We ran rev-vdW-DF2 on a single Mn adatom on bare cubic TaN(100), distorted (remark: the same calculation in r2SCAN+rVV10 missed its lab check on barriers; a soft, vacancy-free slab, unlike the real crystal) and found that its activation energy for adatom hopping along the easiest direction is 0.396 eV and its adatom migration barrier for hopping in the second most favorable direction is 0.437 eV.
When one Sn atom adsorbed on Si(111) with each topmost Si atom capped by a single F is calculated with rev-vdW-DF2 (remark: the same calculation in r2SCAN+rVV10 missed its lab check on barriers; a lower route may have been missed; a lower site may have been missed; the adatom is metastable, as it's lower once it enters or rearranges the surface; it may sink or react before it hops; an idealized termination), the activation energy for adatom hopping along the easiest direction is 0.147 eV.
When one Au atom adsorbed on a monolayer of h-BN is calculated with rev-vdW-DF2 (remark: the same calculation in r2SCAN+rVV10 missed its lab check on barriers), the activation energy for adatom hopping along the easiest direction is 0.046 eV.
We ran r2SCAN+rVV10 on a single Zn atom adsorbed on Ti(0001) (remark: this method missed its lab check on barriers) and found that its activation energy for adatom hopping along the easiest direction is 0.043 eV.